Na8CdIn6TiS16 (P2/m) by DD-r2SCANH with spin-orbit coupling => theoretical bandgap 2.0 eV
TiGa2MgO6 (P6_3mc, #186) by DFT-r2SCAN => theoretical bandgap 4.0 eV
K2NiC25N(PF6)F4 (P1) by DFT-HSE06 => theoretical bandgap 0.0 eV
CoGaAl2 (C2/m) by DFT-r2SCAN => theoretical bandgap 0.0 eV
Mg14AlCr3O48C14 (R3, #146) by DFT-HSE06 => theoretical bandgap 3.7 eV
ZrInSbO6 (P2_1, #4) by r2SCAN+rVV10 => theoretical bandgap 1.8 eV
BeLiSbO4 (Pnma, #62) by DFT-HSE06 => theoretical bandgap 4.3 eV
BeMg3O4 (Cm, #8) by DFT-HSE06 => theoretical bandgap 6.1 eV
WZn3PrN5 (P2_1, #4) by DFT-r2SCAN (remark: 4f levels left out) => theoretical bandgap 1.9 eV
Ga2Ag3P3 (P2, #3) by r2SCAN+rVV10 => theoretical bandgap 0.0 eV
CuSrO (Cmcm, #63) by DFT-r2SCAN => theoretical bandgap 0.0 eV
Y5Gd3O12 (P1, #1) by DFT-HSE06 => theoretical bandgap 5.4 eV
AgCO2F2 (P2_1/c, #14) by DFT-HSE06 => theoretical bandgap 2.8 eV
V2ZrO5 (C2/c, #15) by r2SCAN+U => theoretical bandgap 1.1 eV
Mn2Fe2O7 (Fd-3m) by DFT-HSE06 => theoretical bandgap 2.2 eV
GaCaBr3 (R-3c, #167) by DFT-r2SCAN => theoretical bandgap 3.6 eV
Ba4SnC3 (P21/m) by DFT-HSE06 => theoretical bandgap 0.1 eV
Sr2LaScO5 (P212121) by DFT-r2SCAN => theoretical bandgap 4.0 eV
ferric orthophosphate (P-1, #2) by r2SCANh => theoretical bandgap 3.6 eV
Cr2Bi3 (P21/c) by r2SCAN+rVV10 => theoretical bandgap 0.0 eV
K2Ba3Nb2Re2O13 (Amm2) by DFT-HSE06 => theoretical bandgap 1.3 eV
Hg2XeF6 (Cmce, #64) by DFT-r2SCAN => theoretical bandgap 1.2 eV
TiZnSb2O6 (R-3m, #166) by r2SCAN+rVV10 => theoretical bandgap 2.5 eV
Mg3SbP (C2/m, #12) by HSE06+D3 => theoretical bandgap 1.5 eV
Ca2CuIn (P21/m) by DFT-r2SCAN => theoretical bandgap 0.0 eV
CuMoAsS (R3m, #160) by DFT-HSE06 => theoretical bandgap 0.6 eV
ReMgF6 (R-3, #148) by DFT-HSE06 => theoretical bandgap 4.1 eV
Cs2KOsO6 (Fmm2) by DFT-HSE06 => theoretical bandgap 2.6 eV
PbMgCd4O8H6F4 (Pm, #6), start: HSE06 by GW (G₀W₀@HSE06) => theoretical bandgap 3.7 eV
MoCoSrN3 (P2_1/m, #11) by DFT-r2SCAN => theoretical bandgap 0.0 eV
ZnCu4O3 (Pmmm, #47) by DFT-r2SCAN => theoretical bandgap 0.0 eV
BeInBS4 (I-4) by DFT-r2SCAN => theoretical bandgap 2.3 eV